First-principles data

According to DFT-r2SCAN, H at the Σ7 [0001] symmetric tilt grain boundary with (21-30) boundary plane in hcp Ru (interstitial occupancy, solute areal density of 1.64×10¹⁴ cm⁻²) has a shortest H-Ru distance of 1.89 Å, a Bader charge of the H solute of -0.22 e and an expansion normal to the boundary, relative to the clean one of 0.03 Å.